Calculated properties

Formula  Symmetry  Method  Bulk modulus [GPa]
SmInS3  Pmc21  r2SCAN+rVV10  77
calcium metaniobate  Pbcn, No. 60  r²SCAN  108
TlPd₅P  P4/mmm, No. 123  r²SCAN  161
MgBa₂Te₃  Pnma, No. 62  r²SCAN  31
potassium hexaboride  Pm3̄m, No. 221  r²SCAN  139
Ca₄Se₃  R3̄m, No. 166  r2SCAN+rVV10  42
lanthanum hafnate pyrochlore  -  LDA  186
Al₂W₃Si₄  C2, No. 5  r²SCAN  215
Al₆Zn₃Ca₂  P6̄2m, No. 189  r²SCAN  66
PbZnBa  P6₃/mmc, No. 194  r2SCAN+rVV10  37
La₂I₃Cl₃  P6̄, No. 174  r²SCAN  30
KIn2Sb2  P63/mmc  r2SCAN+rVV10  29
FeMn₃Ge₂  Amm2, No. 38  r²SCAN  97
SnGa₂ZnP₄  I4̄2m, No. 121  r²SCAN  80
Nb₅ZrC₄  C2/m, No. 12  r²SCAN  230
Ru₂EuCP  Cmcm, No. 63  r²SCAN  179